DFT results

lanthanum niobate (Cmmm, No. 65), constrained to the YNbO4 lattice
functional: mBJ
average electron effective mass: 1.05 m0

PZT 50/50 (P4mm, No. 99)
functional: r2SCAN
average electron effective mass: 0.90 m0

BiPb2NbO6 (Pmm2)
functional: PBE
average electron effective mass: 0.58 m0

Ga4Se3S (R3m)
functional: r2SCAN
average electron effective mass: 0.16 m0

YLuSi2O7 (C2, No. 5), under uniaxial strain of +0.8% in the [001] direction
functional: r2SCAN
average electron effective mass: 0.51 m0

Mg2CdZnO4 (I4/mmm, No. 139)
functional: PBE
average electron effective mass: 0.22 m0

rubidium cadmium trifluoride (Pm-3m, No. 221), (110) in-plane biaxial strain of -1.5%
functional: PBE
average electron effective mass: 0.43 m0

CaSrTi2O6 (P4/mmm, No. 123), at 6 GPa
functional: PBE
average electron effective mass: 0.55 m0

Hg3Bi2S2Cl8 (C2/m, No. 12)
functional: r2SCAN+D3(BJ)
average electron effective mass: 1.43 m0

HfZr3Se8 (Amm2, No. 38)
functional: r2SCAN
average electron effective mass: 0.61 m0

GaAlBN3 (Cm, No. 8), at 16 GPa
functional: rev-vdW-DF2
average electron effective mass: 0.56 m0

yttrium indium oxide (R32, No. 155)
functional: r2SCAN+rVV10
average electron effective mass: 0.34 m0

GeSnS2 (Pma2)
functional: rev-vdW-DF2
average electron effective mass: 0.31 m0

Li5TaO5 (C2/m, No. 12), under uniaxial strain of +0.8% in the [100] direction
functional: optB88-vdW
remark: doubtful
average electron effective mass: 1.00 m0

Sr2PH (P3m1, No. 156)
functional: PBE
average electron effective mass: 1.44 m0

Ge2SSe3 (C2, No. 5), (001) in-plane biaxial strain of +2.4%
functional: r2SCAN
average electron effective mass: 1.02 m0